Simulation summary

A (100) slab of CoGe (cobalt monogermanide) [Pnma] (10.7 Å slab) was studied in PBEsol, where its surface energy γ equals 2.6 J/m^2. Within SOGGA, a CsYCdBr₆(112̄0) slab [P312] (10.7 Å slab) is found to have a calculated minimum direct band gap of 3.120 eV. Within PBEsol, a Co_Ni center in Nb₄NiInC₂ [P6̄m2] (site fraction 1/4) is found to have a near-Fermi-level density of states (DOS, window half-width ≈ 0.4 eV) of 0.514 states/eV per atom. NbO2 [P21/c] was studied in PBEsol (remark: doubtful: the gap is so narrow that the bands may be crossed or inverted), where its calculated electronic band gap equals 0.0 eV. Measurements on NbO2 (I41/a) find a band gap of 0.88 eV. The (100) surface of SrZnOTe [Cmc21] (6.4 Å film) was studied in r2SCAN+rVV10 (remark: doubtful: it includes the strain energy of another functional's geometry), where its surface energy γ equals 0.6 J/m^2. a CsAgCdTe₂(100) slab [I4̄m2] (4.6 Å slab) was studied in N12-SX, where its CBM depth below vacuum equals 2.6 eV. Within r2SCAN, Ag substituting for Zn (site 1 of 4) in Ti3NbZn8 [P3m1] (1 in 24) is found to have a near-Fermi-level density of states (DOS, window half-width ≈ 0.4 eV) of 0.547 states/eV per atom, a spin polarization P close to the Fermi level of -18.74 %, a total spin magnetic moment of the cell of 12.89 μ_B and a highest spin magnetic moment among all atomic sites of 1.282 μ_B. The (100) surface of CoPSe [P21/c] (16.6 Å film) was studied in r2SCAN, where its average nearest-neighbor distance equals 2.238 Å, its film thickness measured between the outermost atomic centers equals 14.98 Å and its minimum nearest-neighbour distance equals 2.124 Å. Within PBEsol, a neutral V_Ga center (next to 3 P and 1 Sb) in In₂Ga₃PSb₄ [Cm] (30-atom cell, chemical potentials of the pure elements) (remark: doubtful) is found to have a defect formation energy of 2.2 eV. MoMnFeAl [F-43m] was studied in r2SCAN (remark: without LO-TO splitting), where its ω_max(Γ) equals 364 cm^-1. Within MS-PBEl, an YZr₅N₆(010) slab [C2/m] (14.6 Å slab) is found to have a near-Fermi-level density of states (DOS, window half-width ≈ 0.2 eV) of 0.309 states/eV per atom. Within HSE06, WSi5C6 [P2] is found to have a near-Fermi-level density of states (DOS, window half-width ≈ 0.4 eV) of 0.311 states/eV per atom. Within PBEsol, a CuSbSe(010) slab [Pnma] (10.2 Å slab) is found to have a workfunction of 4.8 eV. A neutral V_La center in La₂Ir₃ZnGe₄ [C222] (30-atom cell, chemical potentials of the pure elements) was studied in r2SCAN, where its defect formation energy equals 4.3 eV. Ta3NbRu5Co [Cm] was studied in PBEsol, where its cell volume per atom equals 15 Å³ per atom. Within PBEsol+DMFT, the (001) surface of Ir2NiGe4 [C2/m] (11.1 Å film) is found to have a maximum dynamically screened moment of a d shell in the paramagnetic state of 0.047 μ_B, a max. d-shell μ_inst of 0.992 μ_B and a quasiparticle mass renormalisation of 1.037.